Computed values

Calculations on Fe₃Cd [No. 223] with optPBE-vdW yield a magnetic moment per atom of 1.82 μ_B/atom.